[optB86b-vdW] orthorhombic TaNb3Ru2 (Amm2, No. 38) (remark: doubtful: the average over energy may be far from the value at the Fermi level itself, and can even change the other way): density of states within about 0.4 eV of the Fermi energy = 0.884 states/eV per atom
[DFT (r2SCAN)] LaRhSi2 (C2/c), Ba substituting for La, 1 in 8: density of states within about 0.4 eV of the Fermi energy = 0.512 states/eV per atom
[revTPSS] orthorhombic Co2Ni3Si10 (Immm, No. 71): density of states within about 0.4 eV of the Fermi energy = 0.169 states/eV per atom
[DFT (PBEsol)] monoclinic Cu2SnTe3 (Cm, No. 8): density of states within about 0.4 eV of the Fermi energy = 0.228 states/eV per atom
[DFT (PBEsol)] trigonal HfTa2Cr8Al (P3m1, No. 156), Nb dopant on a Ta site (next to 12 Cr, 3 Hf and 1 Ta), 1 out of 6: density of states within about 0.4 eV of the Fermi energy = 0.798 states/eV per atom
[WC] tetragonal Ba2RuRhGe2 (P-4m2, No. 115): density of states within about 0.4 eV of the Fermi energy = 0.565 states/eV per atom
[DFT (r2SCAN)] monoclinic Hf3ZrN2 (C2/m, No. 12), neutral N vacancy defect (next to 5 Hf and 1 Zr), 36 atoms per supercell: density of states within about 0.4 eV of the Fermi energy = 0.598 states/eV per atom
[DFT (r2SCAN)] tetragonal nickel(II) aluminate (I41/amd, No. 141), Rh dopant on an Al site, 1 out of 8: density of states within about 0.4 eV of the Fermi energy = 0.004 states/eV per atom, net spin magnetization integrated over the cell = 8 Bohr magnetons, largest local spin magnetic moment μ_spin = 1.699 Bohr magnetons
[rev-vdW-DF2] antiperovskite MgCo3C, Li dopant on a Mg site, 1 out of 8: density of states within about 0.4 eV of the Fermi energy = 0.947 states/eV per atom, spin polarization near E_F = -28.69 %, largest local spin magnetic moment μ_spin = 0.434 Bohr magnetons
[hybrid DFT (HSE06)] Au4In3Sn3Sb2 (Cm), neutral Sb vacancy (site 2 of 2), 36-atom cell: density of states within about 0.4 eV of the Fermi energy = 0.337 states/eV per atom
[hybrid DFT (HSE06)] monoclinic Cu2InSe2S (Cc, No. 9): density of states within about 0.4 eV of the Fermi energy = 0.389 states/eV per atom
[r²SCAN+SOC] hexagonal Ti3Se4 (P63/m, No. 176), Hf dopant on a Ti site, 1 out of 12 (remark: doubtful: the average over energy may be far from the value at the Fermi level itself, and can even change the other way): density of states within about 0.4 eV of the Fermi energy = 0.588 states/eV per atom
[hybrid DFT (HSE06)] cubic Y6In2CO (Fm-3m, No. 225), neutral O self-interstitial, 30 atoms per supercell: density of states within about 0.4 eV of the Fermi energy = 0.359 states/eV per atom
[hybrid DFT (HSE06)] triclinic BaMg3Ga2 (P-1, No. 2), neutral Ba vacancy defect, 36 atoms per supercell: density of states within about 0.4 eV of the Fermi energy = 0.432 states/eV per atom
[hybrid DFT (HSE06)] tetragonal CuAl5 (P4/mmm, No. 123), Ga dopant on an Al site (site 1 of 3), 1 out of 20: density of states within about 0.4 eV of the Fermi energy = 0.293 states/eV per atom
[r²SCAN+rVV10] rhombohedral Sc2Ru3Ni (R-3m, No. 166): density of states within about 0.4 eV of the Fermi energy = 0.760 states/eV per atom
[DFT (PBEsol)] hexagonal TaW4N5 (P-6m2, No. 187), neutral W vacancy defect (site 1 of 2), 40 atoms per supercell: density of states within about 0.4 eV of the Fermi energy = 0.360 states/eV per atom
[r²SCAN+SOC] tetragonal Ti12AgZn3 (P4/mmm, No. 123), neutral Zn vacancy defect (site 2 of 2), 32 atoms per supercell: density of states within about 0.4 eV of the Fermi energy = 1.339 states/eV per atom
[HISS] orthorhombic TaIrSi (Pnma, No. 62): density of states within about 0.4 eV of the Fermi energy = 0.151 states/eV per atom
[r²SCAN+D3(BJ)] trigonal Pt5S2Se3Te5 (P3m1, No. 156): density of states within about 0.4 eV of the Fermi energy = 0.306 states/eV per atom
[DFT (PBEsol)] InTe (Fm-3m), Cu substituting for In, 1 in 16: density of states within about 0.4 eV of the Fermi energy = 0.394 states/eV per atom
[DFT (PBEsol)] V6Hg2N (P4/mmm): density of states within about 0.4 eV of the Fermi energy = 0.967 states/eV per atom
[DFT (PBEsol)] YNiSn (P31m), neutral Ni vacancy (next to 6 Sn and 3 Y), 27-atom cell: density of states within about 0.4 eV of the Fermi energy = 0.512 states/eV per atom
[hybrid DFT (HSE06)] NbIr7 (Fm-3m), neutral Nb vacancy, 32-atom cell: density of states within about 0.4 eV of the Fermi energy = 0.580 states/eV per atom
[TM] monoclinic yttrium dicarbide (C2/m, No. 12), neutral C vacancy defect (next to 2 C), 24 atoms per supercell: density of states within about 0.4 eV of the Fermi energy = 0.180 states/eV per atom
[hybrid DFT (HSE06)] TiAgAl2 (I-4m2), neutral Ag vacancy, 36-atom cell: density of states within about 0.4 eV of the Fermi energy = 0.591 states/eV per atom
[hybrid DFT (HSE06)] tetragonal Cu2SiTe4 (P-42m, No. 111), Sb dopant on a Cu site, 1 out of 8: density of states within about 0.4 eV of the Fermi energy = 0.398 states/eV per atom
[vdW-DF2] AgCu5P (P4/mmm): density of states within about 0.4 eV of the Fermi energy = 0.328 states/eV per atom
[hybrid DFT (HSE06)] tetragonal Ni2AlO4 (I41/amd, No. 141): density of states within about 0.4 eV of the Fermi energy = 0.237 states/eV per atom, spin polarization near E_F = 100 %, largest local spin magnetic moment μ_spin = 1.493 Bohr magnetons
[DFT-LDA] trigonal TiCoGe (P31m, No. 157), Ru dopant on a Ge site (next to 3 Co and 6 Ti), 1 out of 9: density of states within about 0.4 eV of the Fermi energy = 0.916 states/eV per atom, spin polarization near E_F = -3.72 %, net spin magnetization integrated over the cell = 4.519 Bohr magnetons, largest local spin magnetic moment μ_spin = 0.814 Bohr magnetons
[r²SCAN+SOC] tetragonal LaRh2PtB (P4/mmm, No. 123), neutral Pt vacancy defect, 30 atoms per supercell: density of states within about 0.4 eV of the Fermi energy = 0.228 states/eV per atom
[HSEsol] monoclinic ScNi9In2 (C2/m, No. 12), Ga dopant on an In site, 1 out of 6 (remark: doubtful: the run may have ended in a false, metastable or unconverged electronic or spin state): density of states within about 0.4 eV of the Fermi energy = 0.323 states/eV per atom, spin polarization near E_F = -15.29 %, net spin magnetization integrated over the cell = 17.97 Bohr magnetons, largest local spin magnetic moment μ_spin = 0.874 Bohr magnetons